When ruthenium substituting for aluminum at the Σ9 (221)[1-10] symmetric tilt grain boundary in CsCl-type NiAl (Al substitutional site, 1.4 Å off the boundary plane, 1 solute/0.74 nm²) is calculated with r2SCAN (remark: not checked against measurements; the solute relaxes over 1 Å off that site), the solute segregation energy, referenced to a substitutional site in bulk NiAl (negative values favour segregation) is -0.33 eV.
We ran PBEsol on W substituting for Al at the coincidence interface of NiAl(110) with bcc Ta(110) (one solute atom per 0.70 nm², matched at 2:3 surface cells, rotated by 0°, Ta strained by 0.1% and 0.1%) (remark: not checked against measurements; an idealized interface, with no sites tried inside the Ta) and found that its segregation energy at the most stable site, relative to a substitutional site in bulk NiAl (negative = favorable segregation) is -0.55 eV.
We ran PBEsol on substitutional Al on the Ni sublattice at the NiAl(110)/N-terminated wurtzite AlN(000-1) coincidence interface (8:11 surface-cell coincidence at 12.4° rotation, AlN strained by 3.7% and -2.7%, one antisite atom per 0.93 nm²) (remark: not checked against measurements; an idealized interface, with no sites tried inside the AlN) and found that its segregation energy at the most stable site, relative to a substitutional site in bulk NiAl (negative = favorable segregation) is -2.20 eV.
We ran PBEsol on substitutional Mn on Al sites at the NiAl(110)/3C-SiC(111) interface (Si-terminated SiC) (solute coverage 1 atom per 1.16 nm², 10:14 coincidence cell, 10.9° rotation, SiC strained 1.4% and -0.6%) (remark: not checked against measurements; an idealized interface, with no sites tried inside the SiC) and found that its segregation energy at the most stable site, relative to a substitutional site in bulk NiAl (negative = favorable segregation) is -0.14 eV.
When Al-site W at the coincidence interface of NiAl(110) on O-terminated α-quartz SiO2(0001) (most compressed Al site substituted (one solute per 1.74 nm²), 15:8 commensurate cells, misorientation 30°, SiO2 strains 2.9% and 0.8%) is calculated with r2SCAN (remark: not checked against measurements; an idealized interface, with no sites tried inside the SiO2; the partner has distorted), the solute segregation energy, referenced to a substitutional site in bulk NiAl (negative values favour segregation) is 1.63 eV.